Computed values

Crystal & Space group & System & Functional & Result \\
\hline
ordered GaP0.8Sb0.2 & R3m & at p = 1.5 GPa & GFN1-xTB (tight binding) & mean atomic volume 23.2 Å^3/atom \\
YAu3B2 & P6/mmm & lattice parameters set to YIr3B2 values & LDA & density of states within about 0.2 eV of the Fermi energy 0.472 states/eV per atom \\